Be<sub>4</sub>TeO<sub>7</sub> (F-43m, No. 216) was studied in HSE06@PBE, where its calculated minimum direct band gap equals 3.295 eV. Within PBEsol+D3(BJ), the silver cerium arsenide Ag<sub>2</sub>CeAs<sub>2</sub> (P-3m1, No. 164) (-0.5% (10-10) biaxial strain) is found to have a calculated minimum direct band gap of 0.474 eV. Within DFT (PBEsol), Cd<sub>4</sub>Se<sub>3</sub>Te (Cm, No. 8) is found to have a calculated minimum direct band gap of 0.476 eV. Within DFT (PBEsol), Sr2PtTeO6 (I4/m) (at 4 GPa) is found to have a calculated minimum direct band gap of 0.411 eV.